Calculated properties

When a neutral missing C atom (v_C) in hexagonal Ti4C2PSe (#187) (32-atom cell, from the pure elements) is calculated with r2SCAN+SOC (remark: doubtful: it includes the strain energy of another functional's geometry), the defect formation energy is 2.78 eV.